DFT results

When the second transition state in the aqueous cleavage of the Zn-O bond of Zn(OH)(H2O)2-OSn(OH)3 (a cluster model of an oxide of In, Ga, Zn or Sn, such as IGZO or ITO) by oxalic acid (3 further explicit waters, etchant at 1 mol/L, a path on which the metal first binds the new group; at this point: Zn-O forms) is calculated with B3LYP-D4/C-PCM (remark: the vibrations don't confirm a saddle), the length of the Zn–O bond to the leaving group is 1.991 angstrom, the unsigned wavenumber of the imaginary mode is 29 cm⁻¹, the length of the partially formed Zn-O bond is 3.051 angstrom and the attack angle relative to the bond to the leaving group is 59 degrees. We ran ωB97M-V/SMD//B3LYP-D4 on the aqueous cleavage of the Si-N bond of Si(NH2)2(OH)-NHSiH3 (a cluster model of silicon nitride) by NH3 (3 further explicit waters, etchant at 1 mol/L, associative path) (remark: this method missed its lab check) and found that its relative Gibbs energy of the pre-reactive complex (25 °C, separated reactants as zero) is 19.3 kJ/mol, its activation free energy from the separated reactants to the first transition state (Si–N bond formation) at 25 °C is 51.9 kJ/mol, its ΔG(INT1, adduct) at 25 °C relative to separated reactants is 49.6 kJ/mol, its Gibbs energy ΔG of transition state 2 (transfer of hydrogen) relative to the infinitely separated reactants at 25 °C is 91.5 kJ/mol, its Gibbs free energy of the second intermediate (adduct) relative to the separated reactants at 25 °C is 90.2 kJ/mol and its relative free energy ΔG of the adduct INT3 at 25 °C with the separated reactants as reference is 75.8 kJ/mol.